elemental silicon-I, interstitial fluorine paired with a substitutional gold atom (F(i)–Au(Si)), charge 0, spin 1, about Cs symmetry, nucleus: F with 1 Si at 1.62 Å, part of the defect, 3.01 Å from the atom with the most spin by PBEsol on HSE06 geometries (remark: the ground state is unsure) -> net spin on the atom (in its Voronoi cell) 0.018 electrons